r2SCAN meta-GGA gives Au3GeSb (space group P-1) (remark: doubtful) an average volume per atom of 21.6 Å³ per atom. DFT (PBEsol) gives tetragonal BaPbAl₄S₈ (space group P422, No. 89) an average volume per atom of 23.5 Å³ per atom. r2SCAN+rVV10 gives orthorhombic ordered PbSnSe₀.₅S₁.₅ (space group Cmmm, No. 65) an average volume per atom of 25.9 Å³ per atom. PET-OMat-S (machine-learned potential) predicts that SrPt4Sb4P2 (space group Cc) has an average volume per atom of 22.5 Å³ per atom. DFT (PBEsol) predicts that monoclinic LaY₃Lu₄O₁₂ (space group Pm, No. 6) has an average volume per atom of 13.6 Å³ per atom. r2SCAN meta-GGA predicts that monoclinic Ba₂SrWO₆ (space group C2/m, No. 12) has an average volume per atom of 15.8 Å³ per atom. HISS predicts that hexagonal Mo₄Co₃ (space group P6/mmm, No. 191) has an average volume per atom of 12.8 Å³ per atom. PET-OMAD-S+D3(BJ) (machine-learned potential) gives BeCd4Se2S3 (space group C2) an average volume per atom of 22.7 Å³ per atom. r2SCAN meta-GGA gives monoclinic Pb₃SSe₂ (space group C2/c, No. 15) an average volume per atom of 28.5 Å³ per atom. r2SCAN meta-GGA predicts that monoclinic K₂CaSn₂S₄ (space group C2/m, No. 12) has an average volume per atom of 30.9 Å³ per atom. DFT-LDA predicts that rhombohedral SrCa₂Ga₉ (space group R3̄m, No. 166) has an average volume per atom of 19.4 Å³ per atom. r2SCAN meta-GGA predicts that Mg6Si2SO (space group C2/m) has an average volume per atom of 17.8 Å³ per atom.